bare a-InGaZnO4 surface, N atom (bonded to 2 C and Ti, and to Ga of the surface) of intact adsorbed Ti(NMe2)4, adsorbate coverage of 0.86 per nm² | r²SCAN on r²SCAN+rVV10 geometries (remark: one small patch, and a learned potential made the glass; at best metastable, as a reacted form is lower) | ground-state q_Bader(N) -1.25 e | Q_Bader of N (final state, incl. core-hole charge) -1.21 e | Bader electrons gained by the adsorbate upon core-hole creation (overestimates the charge transfer) 0.24